Simulation summary

Within HSE06, tetragonal Ga<sub>6</sub>AuLa (No. 123) (at 20 GPa) is found to have a mean density of states in a window of roughly ±0.2 eV centred on E<sub>F</sub> of 0.164 states/eV per atom.